According to r2SCAN+rVV10, sphalerite-type ZnO with Cd occupying 16.7% of the cation sublattice (stress-free, one quasi-random Zn40Cd8O48 cell) has a cell volume divided by the number of cation sites of 24.63 Å3. According to ωB97M-V//ωB97X-D3(BJ), the gas-phase DEA reaction TaO2I + e⁻ → TaO2 + I⁻ (remark: not checked against measurements) has a thermochemical threshold Eth(0 K) of 0.25 eV.